orthorhombic La₃MgO (#47)
functional: r²SCAN+rVV10
mean Bader basin volume (La): 30.0 Å³
mean Bader basin volume (Mg): 33.0 Å³
mean Bader basin volume (O): 12.5 Å³